Calculated properties

compound & symmetry & system & method & result \\
\hline
Fe3Co9Si4 & No. 194 & - & r2SCAN & formation energy -0.17 eV per atom \\
CuAsTe2 & Pnma & temperature: 600, bands: hse06, carriers: holes, doping: 19 & AMSET without the carriers' screening of phonons (r2SCAN's bands fitted to HSE06's, with spin-orbit coupling) & share of polar phonons in the pure crystal's scattering of holes at 600 K 72 %; rate at which polar phonons scatter holes in the pure crystal at 600 K 82.2 per ps; Seebeck coefficient with 10¹⁹ holes per cm³ at 600 K by AMSET 433 μV/K \\
Sc2TeS2 & No. 71 & - & r2SCAN+rVV10 & volume 24.8 Å³ per atom \\
ZnB2S4 & No. 82 & temperature: 300 & Boltzmann equation in r2SCAN & mean lattice thermal conductivity in r2SCAN at 300 K 17.6 W/(m K); lattice thermal conductivity in its worst direction at 300 K by the Boltzmann equation in r2SCAN 16.99 W/(m K); ratio of the best direction's lattice thermal conductivity to the worst's at 300 K by the Boltzmann equation in r2SCAN 1.10; mean width of the phonons, as a share of their frequency, at 300 K by the Boltzmann equation in r2SCAN 0.81 %; share of the lattice thermal conductivity that is tunnelling between modes at 300 K by the Boltzmann equation in r2SCAN 0.64 % \\
GeIrSe & No. 61 & - & r2SCAN+rVV10 & bulk modulus 152 GPa \\
Sb4O4BrF3 & No. 6 & - & Meep, on r2SCAN+rVV10 with the gap of HSE06 & wire-grid extinction ratio at 193 nm 53.4 dB; wire-grid transmittance at 193 nm 27 % \\
Zn2SnGeN4 & No. 115 & temperature: 300, grain: 20 & Boltzmann equation in PET-MAD, on a structure that the potential relaxed and DFT didn't & mean lattice thermal conductivity at 300 K by the Boltzmann equation in a learned potential 53.68 W/(m K); lattice thermal conductivity in its best direction at 300 K by the Boltzmann equation in a learned potential 58.95 W/(m K); lattice thermal conductivity in its worst direction at 300 K by the Boltzmann equation in a learned potential 43.15 W/(m K); ratio of the best direction's lattice thermal conductivity to the worst's at 300 K by the Boltzmann equation in a learned potential 1.37; mean lattice thermal conductivity with one isotope of each element at 300 K by the Boltzmann equation in a learned potential 62.89 W/(m K); mean width of the phonons, as a share of their frequency, at 300 K by the Boltzmann equation in a learned potential 0.45 % \\
Sc7SiS5 & No. 63 & (130) facet & r2SCAN & surface energy 0.81 J/m² \\